Simulation summary

formula	symmetry	case	functional	total energy per atom referenced to zero strain [meV atom⁻¹]	mean in-plane stress σ_∥ (positive = tensile) [GPa]
Mg2SnSiAs4	I-4	(110) biaxial strain, ε = -3%	LDA	13.20	-2.756